Computed values

O dangling bond (backed by one Si) with added H near the interface of SiO2 on 3C-SiC(001), 3.6 Å into the amorphous SiO2 from interface 1
functional: HSE06
remark: one site in one model; a lower structure may be missing; this method missed its lab check
binding energy (positive if bound) relative to a free H atom (charge 0 before and after): 5.54 eV
binding energy (positive if bound) relative to a free H atom (Fermi level at the VBM of 3C-SiC): 5.54 eV
binding energy (positive if bound) relative to a free H atom (Fermi level at mid-gap of 3C-SiC): 5.54 eV

C on O's site with added H near the interface of amorphous SiO2 on amorphous InGaZnO4, 2.5 Å into the amorphous InGaZnO4 from interface 2
functional: HISS
remark: one site in one model; includes a wider rearrangement of the stack; an unsure charge correction; the passivant doesn't stay bonded at the defect; not checked against measurements
binding energy (positive if bound) relative to a free H atom (charge +6 before and after): 2.99 eV
binding energy (positive if bound) relative to a free H atom (Fermi level at the VBM of amorphous InGaZnO4): 6.16 eV
binding energy (positive if bound) relative to a free H atom (Fermi level at mid-gap of amorphous InGaZnO4): 4.38 eV

a Si vacancy with added H near the interface of HfSiO4 on Si(001), 3.1 Å into the Si from interface 1, the upper (001) face of Si against HfSiO4
functional: r²SCAN
remark: one site in one model; includes a wider rearrangement of the stack; the defect moves or rebonds away from this site; not checked against measurements
binding energy (positive if bound) relative to a free H atom (charge 0 before and after): 2.01 eV
binding energy (positive if bound) relative to a free H atom (charge -1 before and after): 2.45 eV
binding energy (positive if bound) relative to a free H atom (Fermi level at mid-gap of Si): 2.01 eV
binding energy (positive if bound) relative to a free H atom (Fermi level at the CBM of Si): 2.19 eV

O vacancy with added H near the interface of orthorhombic HfO2(100) on amorphous SiO2, 0.3 Å into the orthorhombic HfO2 from interface 1
functional: HISS
remark: one site in one model; includes a wider rearrangement of the stack; not checked against measurements
binding energy (positive if bound) relative to a free H atom (charge +1 before and after): 3.80 eV
binding energy (positive if bound) relative to a free H atom (charge -1 before and after): 3.21 eV
binding energy (positive if bound) relative to a free H atom (Fermi level at the CBM of orthorhombic HfO2): 2.17 eV